Computed values

crystal; case; functional; remark; quadrupole coupling C_Q of ¹¹⁵In [MHz]; field-gradient asymmetry η
amorphous In-Ga-Zn-O (In:Ga:Zn = 1:2:1); "In atom (bonded to 6 O; 3.93 Å from the defect) at interstitial H (charge -1; as a hydroxyl; nearest metals Zn at 2.4 Å, Ga at 2.5 Å, Zn at 2.6 Å, Ga at 2.7 Å and Zn at 2.7 Å)"; r²SCAN; "such values missed their lab check, which had only other elements; a learned potential made the glass; it may ionize in a larger cell; metals trap two of the electrons, and in HSE06 such forms are almost never as stable as charge +1; the sign means little, as η is near 1"; 113; 1
In-Zn-O in the amorphous phase (In:Zn at. ratio 1:1); In atom (bonded to 5 O at 1.99 to 2.23 Å), quenched sample no. 3, free of defects; r²SCAN; "such values missed their lab check, which had only other elements; a learned potential made the glass"; -143; 0.65